First-principles data

Formula; Symmetry; measured; Theory; Unit cell dimension a [angstrom]; Density [g/cm3]; Mean nearest-neighbor separation [angstrom]; Shortest distance between rubidium and a neighbouring atom [angstrom]
rock-salt rubidium iodide; Fm-3m; a = 7.34 Å, density = 3.55 g/cm³ (cubic, 298 K); DFT (r2SCAN); 7.404; 3.475; 3.702; 3.702